## TlF-I in P4/nmm, sheet, 1 layer
HSE06@PBE results
electron affinity: 2.02 eV

## CsKSnCl6 in F-43m, (110) surface, 7.4 Å film
DFT (PBE) results
electron affinity: 4.38 eV

## CdHgSTe in R3m, #160, (11-20)-oriented surface, 4.4 Å slab
DFT (PBEsol) results
electron affinity: 3.88 eV

## In4AlAs2Sb3 in Cm, #8, (010)-oriented surface, 4.5 Å slab
HSE06 hybrid DFT results
electron affinity: 3.43 eV

## zinc-blende aluminum monophosphide, (110)-oriented surface, 11.7 Å slab
DFT (PBE) results
electron affinity: 4.43 eV

## hafnium zirconate in P21/m, #11, (010)-oriented surface, 7.1 Å slab
HSE06 hybrid DFT results
electron affinity: 1.75 eV

## InAlN2 in I-42d, #122, (110)-oriented surface, 6.6 Å slab
rev-vdW-DF2 results
electron affinity: 4.47 eV

## NaZnP in P4/nmm, #129, (100)-oriented surface, 8.0 Å slab
DFT (PBEsol) results
electron affinity: 2.94 eV

## PbSnSSe in R3m, #160, (11-20)-oriented surface, 8.4 Å slab
rVV10 results
electron affinity: 3.71 eV

## wurtzite CdSe in P63mc, (10-10) surface, 3.8 Å film
WC results
electron affinity: 3.93 eV
experiment: CdSe (P63mc): electron affinity 4.95 eV (approximate value)

## 2H-SiC in P63mc, (10-10) surface, 5.4 Å film, hydrogen-capped
DFT-LDA results
electron affinity: 1.61 eV

## hafnium(IV) oxide, (100)-oriented film, approx. thickness 8 Å, Se instead of the outermost O
DFT (PBE) results
electron affinity: 4.79 eV

## orthorhombic disilver sulfate in Fddd, #70, (010)-oriented surface, 8.5 Å slab
r2SCAN meta-GGA results
electron affinity: 4.66 eV

## silver(I) nitrite in Imm2, #44, freestanding sheet, 1 layer thick
HSE06@PBE results
electron affinity: 4.61 eV

## Hf2ZrSe6 in C2/m, #12, freestanding sheet, 1 layer thick
DFT-LDA results
electron affinity: 5.33 eV

## CaAl2Si2 in P-3m1, #164, (11-20)-oriented surface, 8.3 Å slab
r2SCAN meta-GGA results
electron affinity: 3.45 eV